Crystal, Symmetry, Case, Method, Calculated band-gap energy [eV]
BaMgSbF, P4/nmm, start: HSE06, GW (G0W0@HSE06), 2.32